formula & symmetry & system & functional & remark & result \\
\hline
AlScGaInO6 & Cm, monoclinic & biaxial ε∥ = -1.2%, (001) plane & BLYP & - & calculated min. direct gap 2.611 eV \\
Al6PAs3Sb2 & P3m1, trigonal & P = 4 GPa & HSE06@PBE & - & calculated min. direct gap 1.170 eV \\
NbHfN2 & P4/mmm, tetragonal & - & PET-OMat-S (machine-learned potential) & - & polycrystalline shear modulus in the Voigt-Reuss-Hill approximation 110.5 GPa; Young's modulus E in the Hill approximation 291.9 GPa; elastic tensor component C11 418.1 GPa; elastic tensor component C12 264.4 GPa; elastic tensor component C13 128.8 GPa; elastic tensor component C33 562.4 GPa \\
Co3Hf3GeSi2 & P-6, hexagonal & - & PBEsol & - & net spin moment 0.0 μ_B/atom \\
Sn2Hf2S7Se & Cm, monoclinic & +3% uniaxial deformation along [001] & PBEsol & - & V/N 23 A^3/atom \\
SbBN2 & Cm, monoclinic & - & rVV10 & - & calculated density 5.059 g cm⁻³; average distance from each atom to its closest neighbor 1.733 angstrom; a-axis lattice constant 31.61 angstrom; lattice parameter b 2.881 angstrom; length of lattice vector c 4.650 angstrom; β angle of the conventional unit cell 95.20 ° \\
YSc4InN6 & Cm & +2% biaxial strain in the (100) plane, other dimensions held & r2SCAN & - & average distance from each atom to its closest neighbor 2.262 angstrom; minimum distance from N to its nearest neighbors 2.202 angstrom; longest N–X distance (X = first-shell neighbor) 2.436 angstrom \\
rock-salt InAs & Fm-3m & -0.8% biaxial strain in the (111) plane & PBEsol & - & lowest zone-center optical phonon frequency (negative if imaginary) 124.5 1/cm \\
SnHfO4 & P4/nbm, tetragonal & - & GLLB-SC & - & CBM effective mass 0.43 m_e \\
ZrHfSiGeO8 & I-4m2, tetragonal & - & PBE & doubtful: it includes the strain energy of another functional's geometry & enthalpy of formation -2.8 eV/atom \\
Ni2PtTiSi4 & Pm, monoclinic & biaxial ε∥ = -0.8%, (001) plane & PBE & - & density of states within about 0.2 eV of the Fermi energy 0.334 states/eV per atom; elastic strain energy 0.960 meV atom⁻¹; average in-plane stress (σxx + σyy)/2 (tensile > 0) -1.368 GPa \\
K2CaSiO4 & I-42m & - & PBE0@PBE & - & calculated min. direct gap 6.272 eV \\
Li9Ge4 & P63/mmc, hexagonal & +2.4% uniaxial deformation along [0001] & PBE & - & average strain perpendicular to the loading direction 0.061 % \\
GaAlO3 & R-3 & +2.4% uniaxial strain along [0001], other dimensions held & PBE & - & CBM effective mass 0.30 m_e \\
Pt5Mo & Cm, monoclinic & biaxial ε∥ = +3%, (001) plane & MACE-MPA-0 (machine-learned potential) & - & elastic strain energy 16.48 meV atom⁻¹; average in-plane stress (σxx + σyy)/2 (tensile > 0) 4.779 GPa \\
NbAlPb2O6 & P4/mmm, tetragonal & - & PBE & doubtful & CBM effective mass 0.40 m_e \\